Calculated properties

gas-phase reaction YBr → Y + Br / a collision-limit estimate on PBE0-D3(BJ) (remark: not checked against measurements) / upper limit of log10 k∞ (k∞ in s⁻¹) at 200 °C: -33.1 / upper limit of log10 k∞ (k∞ in s⁻¹) at 300 °C: -24.7 / upper limit of log10 k∞ (k∞ in s⁻¹) at 400 °C: -18.8
cyclo[C(C(C)(CH2))CCC(CH3)(O)CHCH]* → cyclo[C(C(C)(CH))CCC(CH3)(O)CHCH]* + H* on Ru(10-11) / harmonic transition-state theory on rev-vdW-DF2 (remark: this method missed its lab check on barriers) / lg(k_fwd/s⁻¹) at 200 °C: 6.7 / lg(k_fwd/s⁻¹) at 300 °C: 7.8 / lg(k_fwd/s⁻¹) at 400 °C: 8.7 / log10 k_b (s⁻¹ per site, unit coverages) at 300 °C: 7.5
a-InGaZnO4 at a low density of 4.75 g/cm³, O atom (bonded to 1 In, 1 Ga and 1 Zn; 2.06 Å from the defect) at an O vacancy holding two H (charge +2; as one H on metal and a hydroxyl; the missing O was bonded to 2 In and 1 Ga; nearest metals Ga at 1.7 Å, In at 2.0 Å, In at 2.3 Å, In at 3.6 Å and Zn at 4.6 Å) / HSE06 on r²SCAN geometries (remark: such values missed their lab check; a learned potential made the glass) / ¹⁷O C_Q: 4.49 MHz
non-crystalline SiO2 with 4.1 surface OH groups per square nanometer, reaction PhSH → SPh* + H* (by S-H scission, opening one of the surface's Si-O bonds; PhSH = benzenethiol), 1.45 nm² of surface per supercell / r²SCAN+rVV10 (remark: this method missed its lab check on barriers; one patch of a glass that a learned potential made; the slab has a lower form) / activation barrier from the adsorbed state: 1.52 eV / transition-state energy relative to the separated reactants: 0.58 eV
splitting of CH3CH2C(O)CCCHCHC* into co-products CH3CH2C(C)O* and CCHCHC* on the (321) face of molybdenum / harmonic transition-state theory on r²SCAN+rVV10//rev-vdW-DF2 (remark: the same calculation in rev-vdW-DF2 missed its lab check on barriers) / lg(k_fwd/s⁻¹) at 200 °C: 2.8 / lg(k_fwd/s⁻¹) at 300 °C: 4.6 / lg(k_fwd/s⁻¹) at 400 °C: 5.8 / log10 k_b (s⁻¹ per site, unit coverages) at 300 °C: -0.7
a free-standing (110) film of 8 cation layers cut from monoclinic (P21/c) HfO2, with 1 × (O added as a peroxide) on each face per 38 Å² cell / r²SCAN+rVV10 (remark: not checked against measurements; the k-mesh can miss a band edge) / ionisation energy (mean of both faces): 6.37 eV / electron affinity averaged over both surfaces: 2.27 eV / calculated bandgap (counting any surface states): 4.09 eV
elemental rhodium (Rh) (space group Fm-3m), unsupported (110) film with a thickness of 2.29 nm, made, [1-10] transport, 17 ML slab, 300 K / r2SCAN (remark: not checked against measurements; magnetic here, unlike the bulk, perhaps spuriously; functionals differ widely on its moments) / ballistic conductance divided by width (G_b/W): 52.1 G₀/nm / area-specific ballistic conductance G_bal/A: 1.76 ×10¹⁵ S/m² / area-normalized ballistic conductance relative to bulk: 0.762 / CRTA conductivity divided by the bulk value at identical τ: 0.631 / majority-spin fraction of the ballistic conductance: 57 %
unfunctionalized TiN(100), ordered monolayer of the phosphonic acid C10H6F17O3P (R-PO(OH)2 → RPO3* + H2, R = 1H,1H,2H,2H-perfluorodecyl), areal density 3.74 nm⁻², 2-molecule supercell / optB88-vdW on rev-vdW-DF2 geometries (remark: not checked against measurements) / monolayer formation energy per molecule from the uncoated substrate and the vapor (negative values favorable): -4.36 eV
gas-phase dissociative ionization e⁻ + GeMe3(NMe2) → GeMe2(NMe2)⁺ + CH3 + 2 e⁻ / ωB97M-V//ωB97X-D3(BJ) (remark: not checked against measurements) / thermodynamic threshold (T = 0 K): 8.98 eV
CH3CH2C* → CH3CHC* + H* on Al/Sc-terminated Al3Sc(111) / optB88-vdW//rev-vdW-DF2 (remark: the same calculation in rev-vdW-DF2 missed its lab check) / E_a from the adsorbed reactant: 0.52 eV
oxidation of the Si-Ge bond in the SiGe cluster model SiH(GeH3)2-GeH3 by aqueous peracetic acid, with 3 extra water molecules treated explicitly, 1 mol L⁻¹ etchant, oxidation via a multistep mechanism / ωB97M-V/SMD//B3LYP-D4 (remark: this method missed its lab check; ωB97M-V's barriers for Ge and SiGe are far above those from measured etch rates) / contribution of the gas-phase electronic energy to Δ‡G at T = 25 °C: 113.5 kJ/mol / solvation contribution to the Gibbs free energy of activation (implicit solvent, 25 °C): -43.5 kJ/mol / ΔZPVE term in ΔG‡ (25 °C): -4.0 kJ/mol / thermal enthalpy term in the activation free energy at 25 °C: 0.4 kJ/mol / activation entropy term −TΔS‡ at 25 °C: 55.0 kJ/mol
intermediate of the gas-phase ligand exchange Co(acac)2 + AlH3 → CoH(acac) + AlH2(acac), quartet, with both the old and the new bonds; acac: acetylacetonate / ωB97X-D3(BJ) / cobalt–oxygen distance for the bond that the reaction cleaves: 2.01 Å / Mayer bond order of the reaction's scissile Co–O bond: 0.55 / aluminum–hydrogen distance for the bond that the reaction cleaves: 1.69 Å / Mayer bond order of the reaction's scissile Al–H bond: 0.59 / Co–H distance (bond formed in the reaction): 1.75 Å / cobalt-hydrogen bond order from Mayer analysis for the bond that the reaction forms: 0.40
gaseous SiCl3(NiPr2)⁺, doublet, cation of: trichloro(diisopropylamino)silane / ωB97X-D3(BJ) / zero-point energy: 5.523 eV
non-crystalline Al2O3 carrying 7.2 OH per nm² of surface, surface Al atom (bonded to 3 O, and to C of the adsorbate; 0.8 Å below the adsorbate-free surface's top heavy atom) beside intact adsorbed CF2, coverage = 0.90/nm2 / r²SCAN+rVV10 (remark: one small patch, and a learned potential made the glass; the surface is metastable, as it has a lower form; at best metastable, as a reacted form is lower; a bond of the surface opens) / length of the shortest aluminum–oxygen bond: 1.71 Å / maximum Al–O bond length: 1.82 Å / surface–adsorbate Al–C bond length: 2.00 Å
gaseous HfH3⁺, cation of: hafnium trihydride / ωB97M-V//ωB97X-D3(BJ) / GS spin multiplicity: 1
iPrOH adsorbed on hydroxylated anatase TiO2(001), with 4.7 terminal OH per nm², coverage 0.78 × 10¹⁴ cm⁻², molecular state / r²SCAN+rVV10 (remark: the real surface's reconstruction is left out) / min. d(O–Ti), adsorbate O to surface Ti: 2.16 Å / largest change in C-O bond length on adsorption: 0.038 Å
aqueous cleavage of the Si-C bond of Si(OH)3-CH2Cl (a cluster model of a low-k film, as made or after a plasma) by HF2⁻, 3 additional explicit water molecules, 1 M etchant, associative mechanism / ωB97M-V/C-PCM//B3LYP-D4 (remark: this method missed its lab check; the change with temperature is unreliable) / log10 of the Eyring rate constant per bond (s⁻¹) at 80 °C and 1 M etchant: -7.0
a-Ga-Zn-O (cation ratio Ga:Zn = 5:1), Ga atom (neighbours O at 1.83, 1.85 and 1.95 Å; nearest metal Ga at 3.02 Å; 1.55 Å from the defect) with the most spin in its sphere at an O vacancy (charge +1; the missing O was bonded to 3 Ga and 1 Zn; nearest metals Ga at 1.6 Å, Zn at 2.2 Å, Ga at 2.5 Å, Ga at 2.5 Å and Ga at 3.2 Å) / HSE06 on r²SCAN geometries (remark: not checked against measurements; a learned potential made the glass; this method's Ga and In couplings were 30 to 70% too small in two measured radicals; the isotropic part lacks core polarization; this form is never the stable one in HSE06) / isotropic hyperfine coupling a_iso of gallium-69: 3457 MHz / principal ⁶⁹Ga hyperfine coupling constant of smallest magnitude: 3376 MHz / gallium-69 principal hyperfine parameter A of intermediate magnitude: 3377 MHz / largest-magnitude principal value of the ⁶⁹Ga hyperfine tensor: 3617 MHz
gas-phase dissociative ionization e⁻ + Sn(acac)2 → Sn(acac)⁺ + acac + 2 e⁻, acac: acetylacetonato / PBE0-D3(BJ)//ωB97X-D3(BJ) (remark: not checked against measurements) / thermodynamic threshold (T = 0 K): 9.09 eV
decomposition of adsorbed Al(Me-amd)I to adsorbed Al(Me-amd) and adsorbed I on NiAl(110) terminated by both Al and Ni, Me-amd: N,N'-dimethylacetamidinate / harmonic transition-state theory on optB88-vdW//rev-vdW-DF2 (remark: the same calculation in rev-vdW-DF2 missed its lab check on barriers; the saddle has no imaginary mode on a rigid slab) / lg(k_fwd/s⁻¹) at 200 °C: 11.1 / lg(k_fwd/s⁻¹) at 300 °C: 11.5 / lg(k_fwd/s⁻¹) at 400 °C: 11.9 / log10 k_b (s⁻¹ per site, unit coverages) at 300 °C: 11.4
otherwise H-covered Si(001)-2×1, band of the antisymmetric Si-H stretch of SiH3 bonded to Ge (2 modes per cell) at the reacting site after the step SiH3Cl(g) → SiH3* + Cl* (at neighbouring atoms of two dimers in one row (bare Ge and bare Ge)), 2.4 nm² cell / PBEsol (remark: not checked against measurements; the product may have lower forms; rough, from few k-points) / absolute IR intensity A per cell (E ∥ surface, both directions summed): 150 km/mol
δ-Ni2Al3 / r²SCAN + Boltzmann transport with electron-phonon scattering (remark: this method missed its lab check) / ρ_ph along the a axis at 295 K: 4.39 μΩ-cm / phonon-limited electrical resistivity along c at 295 K: 6.39 μΩ-cm / electron-phonon resistivity ρ_e-ph at 295 K (inverse of the orientationally averaged conductivity): 4.90 μΩ-cm / electron mean free path λ at 295 K, from the ρλ product and the phonon-limited resistivity: 29.5 nm
wurtzite Al0.67Sc0.33N with 6.25% Be on the cation sublattice compensated by V_N on 2.08% of N sites, zero pressure, single Al29Sc16Be3N47 SQS realization, lowest switching path found with all atoms free to move independently, 48 f.u. / r²SCAN+rVV10 (remark: not checked against measurements) / switching barrier E_b: 53.7 meV per formula unit
wurtzite zinc monoxide, N substituting for O (N_O), spin-1 center in the +1 charge state, symmetry close to C1 / HSE06 (remark: this charge is never the stable one) / total spin population on the N atoms: 1.43 electrons / total spin population on the O atoms: 0.40 electrons / total spin population on the Zn atoms: 0.17 electrons
w-AlN:Sc with Sc at 41.7% of cation sites, (0001) film, ε_xx = ε_yy = -1%, single SQS cell (Al28Sc20N48) / LDA (remark: not checked against measurements) / clamped static relative permittivity perpendicular to the c axis: 10.08 / κ_33 (static, fixed strain): 14.27
the gas-phase reaction HF + Si(OCH3)(OSiH3)3 → CH3OH + SiF(OSiH3)3, second reactant: a molecular model of a methoxy group; surface modeled: silica / ωB97M-V//ωB97X-D3(BJ) / Eckart tunneling coefficient of the highest-lying transition state at 100 °C: 1.1 / Eckart tunneling coefficient of the highest-lying transition state at 200 °C: 1.1 / Eckart tunneling coefficient of the highest-lying transition state at 300 °C: 1 / Eckart tunneling coefficient of the highest-lying transition state at 400 °C: 1
niobium monoarsenide (NbAs) (space group I4_1md), suspended 1.02 nm diameter [100]-oriented nanowire, modeled as a periodic Nb8As8 cell of 16 atoms / r2SCAN / proportion of bulk bonds up to 3.16 Å long missing from the unrelaxed as-cut structure: 23 % / share of atoms with fewer nearest neighbours than in the bulk (ideal cut): 62 %
hafnon (hafnium(IV) silicate), defect pair of a H interstitial defect and Y substituting for Hf (H_i–Y_Hf), charge 0, C1 symmetry, local vibrational mode: the 2nd highest of 4, a bend or wag of H across its bond to O / RPBE at r²SCAN's lattice / vibrational frequency in the harmonic approximation: 1173 cm^-1
Al-site vacancy at the Al-terminated surface of the CsCl-type RhAl(210) slab, bulk-truncated surface, most stable termination / r2SCAN (remark: this method missed its lab check on pure metals' adatoms) / hopping barrier along [001]: 1.30 eV / activation energy for diffusion along [001] (formation + migration), stoichiometric crystal at 300 °C: 1.77 eV / activation energy for migration across [001]: 2.25 eV / activation energy Q for diffusion transverse to [001], formation plus migration, at exact stoichiometry and 300 °C: 2.71 eV
sodium–mercury neutral-atom pair in isolation, lowest state found, E(AB) − E(A) − E(B) / scalar-relativistic ωB97M-V (remark: not checked against measurements) / two-body interaction energy at 2 Å separation: 2.705 eV / two-body interaction energy at 2.2 Å separation: 1.333 eV / two-body interaction energy at 2.4 Å separation: 0.617 eV / two-body interaction energy at 2.6 Å separation: 0.247 eV / two-body interaction energy at 2.8 Å separation: 0.064 eV / two-body interaction energy at 3 Å separation: -0.019 eV
Ta (space group Im-3m), interstitial C, under 1 bar each of CH4 and H2, if no compound forms / PBEsol on rescaled r²SCAN geometries (remark: the same calculation in r2SCAN missed its lab check on heats of solution; beyond the dilute limit, so only a formal value) / common logarithm of the equilibrium C-to-host atom ratio in solid solution at 100 °C: 5.5 / common logarithm of the equilibrium C-to-host atom ratio in solid solution at 400 °C: 5.5 / common logarithm of the equilibrium C-to-host atom ratio in solid solution at 800 °C: 5.8
fluorinated silica glass (SiOF) at 7 at.% F (simulated as Si36F8O68), reaction Si-F + NH3 → Si-NH2 + HF of one molecule with one Si-F bond, at one 1.58 Å bond picked for a low transition state, with the attacked Si bonded to F at 1.58, O at 1.60, O at 1.61 and O at 1.62 Å, and the leaving F to Si at 1.58 Å, the 2nd of 2 such / transition-state theory on r²SCAN+rVV10 (remark: not checked against measurements; the glass is a bond-switching model; other bonds change too; may be several orders of magnitude too high; the highest of 2 saddles; rough, as the saddle's unstable mode wasn't resolved; no tunnelling or back reaction) / log10(k/s⁻¹) at 25 °C, with the molecule already next to the bond: -2.3 / log10 of the rate in s⁻¹, normalized per bond, at the equilibrium gas loading for 1 bar and 25 °C: -3.4